First-principles data

* TaS2H in R3m, #160, neutral H interstitial, 28-atom cell: r²SCAN+D3(BJ) maximum host-atom displacement 0.029 angstrom
* Co3Pd2CuSe8 in R3m: r²SCAN+SOC average DOS within approximately ±0.4 eV of the Fermi level 0.415 states/eV per atom
* digallium pentatelluride in Cmc21, #36, 2D sheet, 1 layer: HSE12s CBM depth below vacuum 3.8 eV
* PbGeTeO6 in P312, #149: DFT (PBEsol) calculated max. energy gap near E_F 2.000 eV, calculated energy gap between occupied and unoccupied states 2.000 eV
* YRhAl4Ge2 (11-20) in R-3m, #166, 8.2 Å film: r2SCAN meta-GGA specific surface energy 1.3 J m-2
* Pt3TeS5 in Cm, #8, 2D sheet, 2 layers: HSE06+D3(BJ) (remark: doubtful) CBM depth below vacuum 4.0 eV
* ZrRhAl5 in P4/mmm, #123: r2SCAN meta-GGA enthalpy of formation -0.7 eV/atom
* A15 V3Pd: HSE12 average DOS within approximately ±0.4 eV of the Fermi level 0.765 states/eV per atom
* Ta8W in I4/mmm, #139, neutral O interstitial, 27-atom cell: HSE06 hybrid DFT average DOS within approximately ±0.4 eV of the Fermi level 0.783 states/eV per atom
* ZrSHBr in R3m, #160, 2D sheet, 4 layers: DFT-LDA (remark: doubtful) workfunction 6.8 eV
* WC-type molybdenum monocarbide: HSE06 hybrid DFT average volume per atom 10 Å^3/atom
* Ti3Nb2Al2 in R-3m, #166, neutral antisite Al on the Ti sublattice (next to 4 Al, 6 Nb and 4 Ti), 28-atom cell: DFT-LDA average DOS within approximately ±0.4 eV of the Fermi level 1.018 states/eV per atom